V6Pd2CuAu (space group Amm2), -3% uniaxial strain along [001], other dimensions held; SevenNet-0 (machine-learned potential); lowest optical phonon at the zone centre (negative if imaginary) 48.13 cm⁻¹